Computed values

crystal  system  functional  remark  result
Ga-doped rutile TiO₂ with 2 Ga replacing Ti and 1 O vacancy per 8 formula units  lowest arrangement found, (101) film clamped to the lattice of MoO2, space group P1, the ideal rutile cell's axes  LDA  not checked against measurements; for one orientation of the dopants; the film keeps a shear from its dopants' order  lattice constant a 4.575 Å; lattice constant b 4.815 Å; lattice constant c 2.911 Å
calcium-doped zinc blende ZnO, 16.7 at.% on the cation sublattice  stress-free, one quasi-random Zn40Ca8O48 cell  LDA  not checked against measurements  lattice constant a 4.581 Å
NaCl-type AlN with Sb substituting 8.33% of the cations  stress-free, one quasi-random Al44Sb4N48 cell  GGA-PBEsol  not checked against measurements  lattice constant a 4.155 Å
cubic rocksalt (B1) AlN with gallium and lutetium substituting 8.33% and 8.33% of the cations, respectively  stress-free, one quasi-random Al40Ga4Lu4N48 cell  r²SCAN  not checked against measurements  lattice constant a 4.134 Å
zb-GaN with 2.08% P on the anion sublattice  stress-free, Ga48PN47 cell  LDA  not checked against measurements  lattice constant a 4.476 Å
polar o-Hf₀.₅Zr₀.₅O₂ co-doped on the cation sublattice with Mg (6.25%) and Ta (12.5%)  stress-free, one quasi-random Hf13Zr13Ta4Mg2O64 cell  GGA-PBEsol  not checked against measurements  lattice constant a 5.229 Å; lattice constant b 5.005 Å; lattice constant c 5.039 Å
nonpolar layered hexagonal AlN with its layers held flat and titanium substituting for 8.33% of the cations and carbon for 8.33% of the anions  stress-free, one quasi-random Al44Ti4C4N44 cell  GGA-PBEsol  not checked against measurements  lattice constant a 3.326 Å; lattice constant c 4.172 Å
Zn₀.₆₇Mg₀.₃₃O (wurtzite), Ti content 4.17% of cation sites, compensating cation vacancies 4.17% of cation sites  stress-free, one quasi-random Zn28Mg16Ti2O48 cell  LDA  not checked against measurements  lattice constant a 3.244 Å; lattice constant c 4.938 Å